Simulation summary

SevenNet-0 (machine-learned potential) gives La3Pd2Ag (No. 167) a shear modulus (Hill average) of 9.64 GPa, a Young's modulus (Hill average) of 27.40 GPa, an elastic constant C11 of 68.82 GPa, an elastic constant C12 of 51.34 GPa, an elastic constant C13 of 52.52 GPa and an elastic constant C33 of 71.01 GPa.

PBEsol predicts that InBiTe2 (No. 160) has a shear modulus (Hill average) of 15.40 GPa, a Young's modulus (Hill average) of 39.70 GPa, an elastic constant C11 of 45.40 GPa, an elastic constant C12 of 19.49 GPa, an elastic constant C13 of 24.00 GPa and an elastic constant C33 of 60.07 GPa.

PET-OMat-S (machine-learned potential) predicts that Ba2Pt2Au2BiAsSb2 (No. 6) has a shear modulus (Hill average) of 26.42 GPa, a Young's modulus (Hill average) of 70.23 GPa, a highest zone-centre vibration of the computed cell of 172.4 cm⁻¹, an energy of mixing from BaPtAuBiSb and BaPtAuAsSb in the P21/m structure of 6.063 meV/atom, a Poisson's ratio (Hill average) of 0.329 and a longitudinal speed of sound in a polycrystal of 3.181 km/s.

PET-OMat-S (machine-learned potential) predicts that MgPb4S2Se3 (No. 160) has a shear modulus (Hill average) of 22.80 GPa, a Young's modulus (Hill average) of 59.04 GPa, an elastic constant C11 of 71.92 GPa, an elastic constant C12 of 32.49 GPa, an elastic constant C13 of 37.38 GPa and an elastic constant C33 of 73.46 GPa.

Experiment gives Cu2GeS3 (Cc) a Debye temperature of 254 K (300 K). Experiment gives Cu2GeS3 (high-temperature cubic, F-43m) a longitudinal speed of sound of 5.66 km/s (polycrystal, ultrasonic). SevenNet-0 (machine-learned potential) gives Cu2GeS3 (No. 36) a shear modulus (Hill average) of 21.90 GPa, a Young's modulus (Hill average) of 59.63 GPa, a Poisson's ratio (Hill average) of 0.362, a longitudinal speed of sound in a polycrystal of 4.817 km/s, a transverse speed of sound in a polycrystal of 2.242 km/s and an elastic Debye temperature of 282.7 K.

PET-OMat-S (machine-learned potential) gives Cs2Fe4Sb3P (No. 38) a shear modulus (Hill average) of 10.57 GPa, a Young's modulus (Hill average) of 28.47 GPa, a highest zone-centre vibration of the computed cell of 329.5 cm⁻¹, a Poisson's ratio (Hill average) of 0.347, a longitudinal speed of sound in a polycrystal of 2.770 km/s and a transverse speed of sound in a polycrystal of 1.342 km/s.

PET-OMAD-S (machine-learned potential) predicts that Sr5V4O15 (P-3m1) has a shear modulus (Hill average) of 58.80 GPa, a Young's modulus (Hill average) of 153.2 GPa, an elastic constant C11 of 253.3 GPa, an elastic constant C12 of 86.46 GPa, an elastic constant C13 of 67.25 GPa and an elastic constant C33 of 222.9 GPa.

SevenNet-0 (machine-learned potential) predicts that NbRhCoGa (No. 119) (remark: doubtful: it relaxed to a cell whose proportions differ from the given one's by over 8%) has a shear modulus (Hill average) of 26.99 GPa, a Young's modulus (Hill average) of 77.15 GPa, an elastic constant C11 of 210.7 GPa, an elastic constant C12 of 143.5 GPa, an elastic constant C13 of 178.7 GPa and an elastic constant C33 of 243.5 GPa.

PET-OMat-S+D3(BJ) (machine-learned potential) predicts that Bi3As5Te6 (No. 6) has a shear modulus (Hill average) of 21.96 GPa, a Young's modulus (Hill average) of 56.32 GPa, a highest zone-centre vibration of the computed cell of 189.1 cm⁻¹, an energy of mixing from Bi4Te3 and As4Te3 in the R-3m structure of 24.92 meV/atom, a Poisson's ratio (Hill average) of 0.282 and a longitudinal speed of sound in a polycrystal of 3.137 km/s.

SevenNet-l3i5 (machine-learned potential) predicts that La3Pd3Ge (Imm2) has a shear modulus (Hill average) of 13.77 GPa, a Young's modulus (Hill average) of 38.61 GPa, a Poisson's ratio (Hill average) of 0.402, a longitudinal speed of sound in a polycrystal of 3.322 km/s, a transverse speed of sound in a polycrystal of 1.343 km/s and an elastic Debye temperature of 154.6 K.

PET-OMat-S (machine-learned potential) predicts that Ge6Si5C (No. 8) has a shear modulus (Hill average) of 53.17 GPa, a Young's modulus (Hill average) of 130.0 GPa, a highest zone-centre vibration of the computed cell of 541.9 cm⁻¹, a Poisson's ratio (Hill average) of 0.223, a Vickers hardness (empirical estimate) of 8.028 GPa and a longitudinal speed of sound in a polycrystal of 6.077 km/s.

PET-OMat-S (machine-learned potential) gives AgAuTe (No. 12) (remark: doubtful: it relaxed to a cell whose proportions differ from the given one's by over 8%) a shear modulus (Hill average) of 8.36 GPa, a Young's modulus (Hill average) of 22.07 GPa, a Poisson's ratio (Hill average) of 0.320, a longitudinal speed of sound in a polycrystal of 1.849 km/s, a transverse speed of sound in a polycrystal of 0.950 km/s and an elastic Debye temperature of 107.1 K.

PET-OMat-S (machine-learned potential) predicts that Cr7NiMo8B8 (No. 8) has a shear modulus (Hill average) of 147.0 GPa, a Young's modulus (Hill average) of 373.2 GPa, a highest zone-centre vibration of the computed cell of 582.1 cm⁻¹, an energy of mixing from CrMoB and NiMoB in the P4/nbm structure of 14.78 meV/atom, a Poisson's ratio (Hill average) of 0.269 and a longitudinal speed of sound in a polycrystal of 7.556 km/s.

PET-OMat-S (machine-learned potential) predicts that W5RuIr4 (No. 123) has a shear modulus (Hill average) of 168.4 GPa, a Young's modulus (Hill average) of 429.7 GPa, an elastic constant C11 of 622.4 GPa, an elastic constant C12 of 102.7 GPa, an elastic constant C13 of 223.7 GPa and an elastic constant C33 of 527.9 GPa.

PET-OMat-S (machine-learned potential) predicts that W5MoAlNi (No. 25) has a shear modulus (Hill average) of 105.6 GPa, a Young's modulus (Hill average) of 276.4 GPa, a highest zone-centre vibration of the computed cell of 347.0 cm⁻¹, an energy of mixing from W5MoAl2 and W5MoNi2 in the P-4m2 structure of -7.272 meV/atom, a Poisson's ratio (Hill average) of 0.308 and a longitudinal speed of sound in a polycrystal of 5.048 km/s.

MACE-MPA-0 (machine-learned potential) predicts that In2AlAs3 (No. 164) has a shear modulus (Hill average) of 28.31 GPa, a Young's modulus (Hill average) of 74.56 GPa, an elastic constant C11 of 106.3 GPa, an elastic constant C12 of 45.94 GPa, an elastic constant C13 of 52.48 GPa and an elastic constant C33 of 96.53 GPa.

PET-OMat-S (machine-learned potential) predicts that MgZnSi2P4 (No. 82) has a shear modulus (Hill average) of 43.16 GPa, a Young's modulus (Hill average) of 109.0 GPa, an elastic constant C11 of 118.8 GPa, an elastic constant C12 of 53.38 GPa, an elastic constant C13 of 59.00 GPa and an elastic constant C33 of 109.5 GPa.

SevenNet-0 (machine-learned potential) predicts that ZnSnAsSb (I212121) has a shear modulus (Hill average) of 12.83 GPa, a Young's modulus (Hill average) of 35.26 GPa, a Poisson's ratio (Hill average) of 0.374, a longitudinal speed of sound in a polycrystal of 3.433 km/s, a transverse speed of sound in a polycrystal of 1.539 km/s and an elastic Debye temperature of 167.9 K.

EAM (force field) predicts that Co5Pt6Cu (No. 65) has a shear modulus (Hill average) of 64.25 GPa, a Young's modulus (Hill average) of 176.3 GPa, a Poisson's ratio (Hill average) of 0.372, a longitudinal speed of sound in a polycrystal of 4.376 km/s, a transverse speed of sound in a polycrystal of 1.977 km/s and an elastic Debye temperature of 283.2 K.

PET-MAD-S 1.6+D3(BJ) (machine-learned potential) gives Li2TeI6 (No. 148) a shear modulus (Hill average) of 9.04 GPa, a Young's modulus (Hill average) of 22.25 GPa, an elastic constant C11 of 35.07 GPa, an elastic constant C12 of 8.53 GPa, an elastic constant C13 of 5.63 GPa and an elastic constant C33 of 19.65 GPa.

PET-OMat-S (machine-learned potential) gives ZnIn2S4 (No. 111) a shear modulus (Hill average) of 21.95 GPa, a Young's modulus (Hill average) of 55.82 GPa, an elastic constant C11 of 59.99 GPa, an elastic constant C12 of 31.81 GPa, an elastic constant C13 of 32.39 GPa and an elastic constant C33 of 53.81 GPa.

MACE-MPA-0 (machine-learned potential) predicts that Co6NiAgCu4 (No. 8) has a shear modulus (Hill average) of 69.26 GPa, a Young's modulus (Hill average) of 180.2 GPa, a highest zone-centre vibration of the computed cell of 259.2 cm⁻¹, an energy of mixing from Co3AgCu2 and Co3NiCu2 in the Amm2 structure of 7.335 meV/atom, a Poisson's ratio (Hill average) of 0.301 and a longitudinal speed of sound in a polycrystal of 5.200 km/s.

SevenNet-0 (machine-learned potential) gives Ca4Co4B3C (No. 107) a shear modulus (Hill average) of 24.09 GPa, a Young's modulus (Hill average) of 62.85 GPa, a highest zone-centre vibration of the computed cell of 605.5 cm⁻¹, an energy of mixing from CaCoC and CaCoB in the P4/nmm structure of 3.107 meV/atom, a Poisson's ratio (Hill average) of 0.304 and a longitudinal speed of sound in a polycrystal of 4.940 km/s.

r2SCAN gives Na3CrSiCO7 (No. 11) a shear modulus (Hill average) of 33.66 GPa, a Young's modulus (Hill average) of 88.95 GPa, a largest spin moment on one atom of 2.524 μB, a Poisson's ratio (Hill average) of 0.321, a longitudinal speed of sound in a polycrystal of 6.468 km/s and a transverse speed of sound in a polycrystal of 3.318 km/s.